DFT results

With DFT (r2SCAN), we obtain for MgScO(BO3) [Pmc21] a position of the strongest Raman peak of 672 1/cm, a percentage share of the strongest Raman line in the spectrum's area of 7, a scattering efficiency of the strongest Raman line of 10 ×10⁻⁹ per cm per sr, a spectrally integrated Raman efficiency (all bands) of 140 ×10⁻⁹ per cm per sr and an average ion-clamped dielectric constant of 3.30. With DFT (r2SCAN), we obtain for ThTa2O7 [C2/m] a position of the strongest Raman peak of 54 1/cm, a percentage share of the strongest Raman line in the spectrum's area of 17, a scattering efficiency of the strongest Raman line of 200 ×10⁻⁹ per cm per sr, a spectrally integrated Raman efficiency (all bands) of 1200 ×10⁻⁹ per cm per sr and an average ion-clamped dielectric constant of 4.97. With DFT (r2SCAN), we obtain for α-trizinc diphosphate a position of the strongest Raman peak of 86 1/cm, a percentage share of the strongest Raman line in the spectrum's area of 17, a scattering efficiency of the strongest Raman line of 27 ×10⁻⁹ per cm per sr, a spectrally integrated Raman efficiency (all bands) of 160 ×10⁻⁹ per cm per sr and an average ion-clamped dielectric constant of 2.72. Calculations on cesium triiodogermanate (CsGeI3) [R3m] with r²SCAN+rVV10 and r²SCAN yield a position of the strongest Raman peak of 111 1/cm, a percentage share of the strongest Raman line in the spectrum's area of 76, a scattering efficiency of the strongest Raman line of 140000 ×10⁻⁹ per cm per sr, a spectrally integrated Raman efficiency (all bands) of 190000 ×10⁻⁹ per cm per sr and an average ion-clamped dielectric constant of 6.81. Calculations on AgAlTeSe [Cc] with r²SCAN+rVV10 and r²SCAN yield a position of the strongest Raman peak of 157 1/cm, a percentage share of the strongest Raman line in the spectrum's area of 33, a scattering efficiency of the strongest Raman line of 1100 ×10⁻⁹ per cm per sr, a spectrally integrated Raman efficiency (all bands) of 3200 ×10⁻⁹ per cm per sr and an average ion-clamped dielectric constant of 6.92. With DFT (r2SCAN), we obtain for SrAl2As2O7 [R32] a position of the strongest Raman peak of 471 1/cm, a percentage share of the strongest Raman line in the spectrum's area of 23, a scattering efficiency of the strongest Raman line of 50 ×10⁻⁹ per cm per sr, a spectrally integrated Raman efficiency (all bands) of 220 ×10⁻⁹ per cm per sr and an average ion-clamped dielectric constant of 2.94. With DFT (r2SCAN), we obtain for alpha′-digallium trisulfide [Cc] a position of the strongest Raman peak of 230 1/cm, a percentage share of the strongest Raman line in the spectrum's area of 46, a scattering efficiency of the strongest Raman line of 1300 ×10⁻⁹ per cm per sr, a spectrally integrated Raman efficiency (all bands) of 2700 ×10⁻⁹ per cm per sr and an average ion-clamped dielectric constant of 5.57. When Ga2S3 (γ, F-43m) is measured, the electronic permittivity is 5.8 (298 K, infrared reflectivity). With DFT (r2SCAN), we obtain for L21 Co2MnSb a position of the strongest Raman peak of 226 1/cm.